DFT results

Q: What does r²SCAN give for Pt2AuZn4 in #65?
A: The C11 is 241 GPa, the C12 is 118 GPa, the C13 is 122 GPa, the C22 is 249 GPa, the C23 is 64.7 GPa and the C33 is 224 GPa.